Calculated properties

crystal & system & functional & remark & lowest-energy charge state over the entire Si$_{0.5}$Ge$_{0.5}$ bandgap [e] \\
\hline
Ge on Si's site near the interface of SiO2 on Si0.5Ge0.5(001) strained to Si & 5.8 Å from interface 1 in a-SiO$_{2}$, coordinated by 4 O & HISS & one site in one model; shallow levels aren't counted & 0.00 \\